DFT results

DD-RSH-CAM gives interstitial K in luzonite-type Ga0.75Al0.25As (an ordered alloy) (remark: this charge state isn't settled) a distance from the K atom to its nearest neighbour, As (charge -1) of 2.85 Å.
r²SCAN+rVV10 gives In-site K in ordered In0.75Al0.25As in P-43m (an ordered alloy) a distance from the K atom to its nearest neighbour, As (charge 0) of 2.96 Å, a displacement of the K atom from the lattice site (charge 0) of 0.89 Å, a distance from the K atom to its nearest neighbour, As (charge -1) of 2.88 Å, a displacement of the K atom from the lattice site (charge -1) of 0.70 Å, a distance from the K atom to its nearest neighbour, As (charge -2) of 2.98 Å and a displacement of the K atom from the lattice site (charge -2) of 0.90 Å.